Calculated properties

Formula & Symmetry & Case & Theory & Remark & Result \\
\hline
amorphous-phase InGaZnO4 & - & Ga atom (neighbours O at 1.79, 1.82 and 1.88 Å; nearest metal Zn at 3.10 Å; 1.86 Å from the defect) with the most spin in its sphere at an O vacancy (charge +1; the missing O was bonded to 1 In, 1 Ga and 2 Zn; nearest metals Ga at 1.9 Å, Zn at 2.0 Å, In at 2.5 Å, Zn at 2.6 Å and Zn at 3.3 Å) & LAK on r2SCAN geometries & a learned potential made the glass; it may ionize in a larger cell; this form is never the stable one in HSE06 & local s spin magnetization inside the PAW sphere 0.061 electrons; spin-up minus spin-down p occupancy of the atom's PAW sphere 0.072 electrons; l = 2 spin population in the atom's PAW augmentation sphere 0.011 electrons \\
SiI3 adsorbed on Ni-terminated δ-Ni2Si(100) (axes b < a < c) & - & - & RPBE//rev-vdW-DF2 & the same calculation in rev-vdW-DF2 missed its lab check; some starts fell apart, so it may be short-lived & formation energy taking HI(g), SiH4(g) and H2(g) as reference states -3.34 eV \\
ZrN & Fm-3m & Li diffusion via vacancies, Zr sublattice, paired with V_Zr, rich limits at the elemental references or the onset of spontaneous vacancy formation, other compounds not considered & PBEsol on r2SCAN geometries & the same calculation in r2SCAN missed its lab check; diffusion in real samples may be far faster & diffusion activation energy at the equilibrium vacancy concentration under Zr-rich conditions 6.46 eV; diffusion activation energy at the equilibrium vacancy concentration under N-rich conditions 3.49 eV \\
h-BN & P6_3/mmc & Pd in an interstitial position (Pd(i)), using elemental reference phases for the atomic chemical potentials & rev-vdW-DF2 with HSE06 band edges & a lower state may be missing; not checked against measurements & E_form (E_F at midgap) 2.95 eV; defect charge state q (E_F at midgap) 0.00 e \\